DFT results

A surface Hf atom (bonded to 6 O, and to F of the adsorbate; 0.8 Å below the adsorbate-free surface's top heavy atom) beside the adsorbed product of the step MoF6 → MoF5* + F* on bare monoclinic HfO2(-111) (coverage 0.76 per nm²) was studied in r²SCAN ΔSCF on r²SCAN+rVV10 geometries (remark: its lab check passed, but had no case like this; the product may have lower forms; less sure for a transition metal in a compound), where its core-level Hf 4f7/2 binding-energy shift (relative to the substrate's own line) equals 0.13 eV, its initial-state part of the Hf 4f7/2 shift (relative to the substrate's own line) equals -0.03 eV and its final-state (screening) part of the Hf 4f7/2 shift (relative to the substrate's own line) equals 0.16 eV.